Simulation summary

Compound, Symmetry, System, lab value, Method, Remark, Result
β-Si3N4, P63/m, "C(N) center (site 2 of 2), 1 out of 24", -, PBEsol, -, net spin magnetic moment per cell 1 Bohr magnetons; highest spin magnetic moment among all atomic sites 0.714 Bohr magnetons
SrEuTi2O6, Fm-3m, -, -, PBEsol, -, net spin moment 0.68 μ_B/atom
SiGe, P3m1, "Al(Si) center, 1 out of 18", "Si0.5Ge0.5 (alloy, amorphous): optical gap 1.45 eV (film, hydrogenated a-Si,Ge:H, about 50 at.% Ge, glow discharge, Tauc plot)", PBEsol, -, calculated max. energy gap near EF 0.232 eV; calculated gap between the highest occupied and lowest unoccupied levels 0.000 eV
Ca2In2SbAs, Pm, -, -, PET-OMAD-S (machine-learned potential), doubtful: the cell and its end members may not have kept one structure, enthalpy of mixing ΔH_mix from the R3m end members CaInSb and CaInAs 10.82 meV/atom
Ti6VW3Si6, P312, -, -, r²SCAN, -, enthalpy of mixing ΔH_mix from the P63/mcm end members Ti3V2Si3 and Ti3W2Si3 -8.678 meV/atom
Ca2ZrTiO6, Fm-3m, -, -, SevenNet-0 (machine-learned potential), -, volume 13.0 Å³/atom
GeSi9C4, Cm, "neutral Si(i) center, supercell size: 42 atoms", -, r²SCAN, -, density of electronic states g(E) within roughly 0.4 eV on either side of the Fermi level 0.111 states/eV per atom
Cd2Zn3S3Te2, R3m, "(11-20)-oriented surface, 4.1 Å slab", -, PBE+D3, -, calculated Eg 2.55 eV